Computed values

Calculations on GeSiB₅ in C2 with DFT (r2SCAN) yield a shear modulus μ of 144 GPa and a Young's modulus of 333 GPa.
With DFT (r2SCAN), we obtain for YGeSbTe4 in Pnma a heat of formation of -0.64 eV atom⁻¹.
Calculations on CrNbO4 in I41md (gap: HSE06, wavelength: 193, thickness: 500) with r2SCAN+U yield a calculated Kane energy EP of the lowest direct interband transition of 0.00 eV.
With DFT (r2SCAN), we obtain for actinium protactinium oxide (AcPaO₄) in R3̄m (temperature: 300) a c-axis κ_lat at room temperature from first-principles Boltzmann transport (r²SCAN) of 9.13 W/m-K.
With DFT (r2SCAN), we obtain for Ho6Ni2Ga in Immm a Fermi velocity vF of 1.87 10⁵ m/s.
With r2SCAN+rVV10, we obtain for bismuth tin selenide (BiSnSe₃) in P2₁/m a shear modulus μ of 14 GPa and a Young's modulus of 37 GPa.
With r2SCAN+U, we obtain for sodium tungsten oxide (Na₄WO₅) in P1̄ an average volume per atom of 11.9 Å3/atom.
With r2SCAN+U, we obtain for Li4MoO5 in Cc a heat of formation of -2.23 eV atom⁻¹.
Calculations on LaSiP₃ in Pna2₁ (temperature: 300) with hybrid DFT (HSE06) yield a BTE-calculated κ_latt in the direction of easiest heat flow at room temperature (DFT-HSE06) of 8.80 W/m-K, an isotopically pure mean κL at room temperature (HSE06, BTE) of 5.86 W/m-K, a four-phonon scattering fraction for heat-carrying phonons at room temperature (BTE, HSE06) of 3.9 %, a phonon MFP at 50% of cumulative κL at room temperature from the HSE06 Boltzmann transport equation of 53.8 nm, a lattice thermal conductivity κa at room temperature (Boltzmann transport, HSE06 hybrid functional) of 5.52 W/m-K and a κ_lat along the b axis at room temperature from the phonon Boltzmann equation in HSE06 of 3.00 W/m-K.
With r2SCAN+rVV10, we obtain for Cs₂Ba₂SbP in Cmm2 (element: Ba) a lowest phonon frequency ω_min across Γ (acoustic modes excluded) and the cell-doubling q-points in vdW-inclusive r2SCAN of 7 cm-1.
Calculations on PbSnTeSe in P4/nmm with r2SCAN+rVV10 yield a magnetic moment of 0.00 μ_B/atom.
With DFT (PBEsol), we obtain for the (100) surface of A15 Mo₃Ge in Pm3̄n a vacuum work function of 4.42 eV.
With PBEsol with the coupling to phonons, we obtain for Nb₂B₂C in R3̄m an electronic heat capacity coefficient γel of 7.64 mJ/(mol K²).
Calculations on palladium gallium oxide (Pd₆Ga₂O₉) in P2/m with DFT (r2SCAN) yield an average volume per atom of 11.9 Å3/atom.
With the Boltzmann equation for a metal (r2SCAN, scaled by Ziman's formula, with PBEsol's spin-orbit correction), we obtain for intermetallic PdPtAl₄ in P4/mmm (spin-orbit: if heavy) a phonon-limited electrical resistivity at 77 K from the Ziman formula of 1.23 μΩ cm.
With DFT (PBEsol), we obtain for TcRu5B12 in P-62m a magnetic moment of 0.00 μ_B/atom.